theta-Al2O3, Mg-Si pair (Mg_Al–Si_Al), charge +1, spin 1/2, on the Al site with 4 O at a mean 1.77 Å and the Al site with 6 O at a mean 1.93 Å, about C1 symmetry, nucleus: Mg with 6 O at 1.98 to 2.12 Å, part of the defect, 2.12 Å from the atom with the most spin
functional: DD-PBE0 on HSE06 geometries
remark: HSE06, which gave the structure, may spread the hole too far; the isotropic part lacks core polarization
²⁵Mg isotropic hyperfine coupling constant: 1.62 MHz
b(²⁵Mg) = (A∥ − a)/2: -0.27 MHz